- ZnPtHfMg (P42/mmc, No. 131), (001) in-plane biaxial strain of +3.6%: mBEEF (remark: doubtful) strain energy 7.050 meV per atom
- Hf2NbAl (Cmcm), -1% uniaxial strain along [001]: MACE-MPA-0 (machine-learned potential) strain energy 0.938 meV per atom, uniaxial stress (tension positive) -1.591 GPa
- SnHfO4 (Pmn21, No. 31), +3% strain along [001], no Poisson relaxation: r²SCAN strain energy 8.545 meV per atom, uniaxial stress (tension positive) 7.782 GPa
- GaInSSe (R3m, No. 160), (0001) in-plane biaxial strain of +0.8%: CHGNet 0.3.0+D3(BJ) (machine-learned potential) strain energy 0.490 meV per atom, average in-plane stress (tensile positive) 0.401 GPa
- Sn7S2Se2Te3 (R-3m, No. 166), (0001) in-plane biaxial strain of +2.4%: PET-OMat-S (machine-learned potential) strain energy 5.902 meV per atom, average in-plane stress (tensile positive) 1.276 GPa
- YbIn2O4 (C2/m), +1.5% shear strain between [0001] and [1-100]: PET-OMat-S (machine-learned potential) strain energy 0.421 meV per atom, shearing stress 0.575 GPa
- Co12NbTaTi2 (P4/mmm, No. 123), +1.6% axial strain in the [100] direction: SevenNet-0 (machine-learned potential) strain energy 0.825 meV per atom, uniaxial stress (tension positive) 1.427 GPa
- W9V2Nb (Immm, No. 71), [010]–[001] shear strain: +3.6%: PET-OMat-S (machine-learned potential) strain energy 6.062 meV per atom, shearing stress 3.469 GPa